DFT results

HfTaSi$_{2}$O$_{7}$ [C2] | HSE06 hybrid DFT | theoretical energy gap: 0.00 eV
ZrTiS4 [P2/m] | HSE06+D3(BJ) | theoretical energy gap: 0.71 eV
Sr$_{2}$NbO$_{4}$ [I4/mmm] | HISS | theoretical energy gap: 0.00 eV
CsRb$_{2}$KS$_{2}$ [P$\bar{4}$m2] | DD-PBE0 | theoretical energy gap: 4.11 eV
PdNi2Ge4 [R-3m], +1.5% biaxial strain in the (0001) plane | DFT (PBEsol) | theoretical energy gap: 0.00 eV
Ba$_{4}$Au$_{2}$AsP [P2/m] | HSE06 hybrid DFT | theoretical energy gap: 1.16 eV
Sn2TiS2Se4 [P-3m1], +3% biaxial strain in the (0001) plane, other dimensions held | r2SCAN+D3(BJ) | theoretical energy gap: 0.39 eV
Ba3InN3 [P63/m], on the lattice of Ba3GaN3 | TASK | theoretical energy gap: 1.58 eV
NaHf$_{2}$N$_{3}$ [P$\bar{3}$m1] | HSE06 hybrid DFT | theoretical energy gap: 2.97 eV
K$_{2}$CoF$_{2}$Br$_{2}$ [C2/m], +1% biaxial strain parallel to (001) | optB88-vdW (remark: doubtful: the run may have ended in a false, metastable or unconverged electronic or spin state) | theoretical energy gap: 0.00 eV
Ti2Ni3 [C2/m], on the lattice of Ti2Au3 | r2SCAN meta-GGA | theoretical energy gap: 0.00 eV
Ge3N4 [P31c] | DFT-LDA | theoretical energy gap: 2.35 eV
RuNO$_{2}$F$_{6}$ [Cmmm] | HSE06+D3(BJ) | theoretical energy gap: 3.64 eV
Rb2Au2Se3S [Amm2] | HSE06 hybrid DFT | theoretical energy gap: 1.87 eV
clausthalite (PbSe) | HSE12 | theoretical energy gap: 0.93 eV; vs experiment: band gap 0.28 eV (300 K)
Rb$_{3}$RhH$_{6}$ [Fm$\bar{3}$m], uniaxial strain ε = -2.4% along [110] | HSE06 hybrid DFT | theoretical energy gap: 4.60 eV
CaAuF$_{5}$ [P$\bar{1}$], +1% biaxial strain parallel to (001) | HSE06 hybrid DFT | theoretical energy gap: 4.50 eV
MgCd$_{5}$S$_{4}$Se$_{2}$ [Cm] | DD-RSH-CAM | theoretical energy gap: 2.76 eV
CsC$_{8}$ [P6/mmm] | HSE06 hybrid DFT | theoretical energy gap: 0.00 eV; vs experiment: CsC8 (phase not stated): band gap 0 eV (a metal, no gap)
HfNi$_{2}$B$_{2}$ [I4/mmm] | HSE12+SOC | theoretical energy gap: 0.00 eV
Mg$_{2}$SeTe [I$\bar{4}$2d] | evGW0@PBEsol | theoretical energy gap: 3.62 eV
Be$_{5}$Hf [P6/mmm] | HISS | theoretical energy gap: 0.00 eV
InAl$_{2}$N$_{3}$ [Cc], with the lattice vectors of GaAl$_{2}$N$_{3}$ | HISS | theoretical energy gap: 4.64 eV
zinc-blende BeO, (001) in-plane biaxial strain of +3%, no out-of-plane cell relaxation | DFT (PBEsol) | theoretical energy gap: 6.34 eV; vs experiment: unstrained BeO (P63mc): band gap 10.6 eV
Mg$_{2}$Cd$_{5}$S$_{7}$ [R3m] | DFT (PBEsol) | theoretical energy gap: 1.39 eV
TiNbZn$_{4}$ [F$\bar{4}$3m] | HSE12 | theoretical energy gap: 0.00 eV
Mo$_{6}$GaSi [Pm$\bar{3}$] | HSE06 hybrid DFT | theoretical energy gap: 0.00 eV
W$_{3}$Se$_{2}$Te$_{4}$ [P$\bar{6}$m2], uniaxial strain ε = -0.8% along [0001] | HISS | theoretical energy gap: 0.57 eV
LN-type ZnSnO$_{3}$, uniaxial strain ε = +4.5% along [1$\bar{1}$00] | DD-r2SCANH | theoretical energy gap: 3.85 eV; vs experiment: unstrained ZnSnO3 (R3c): band gap 3.4 eV
CaGaPO [P3m1] | evGW@r2SCAN | theoretical energy gap: 3.43 eV
InVO$_{2}$ [R$\bar{3}$m], +3% shear deformation between [0001] and [1$\bar{1}$00] | HSE06 hybrid DFT | theoretical energy gap: 0.00 eV
GeAs$_{4}$STe$_{6}$ [P$\bar{3}$m1], with the lattice vectors of GeSb$_{4}$STe$_{6}$ | r2SCAN+rVV10 | theoretical energy gap: 0.00 eV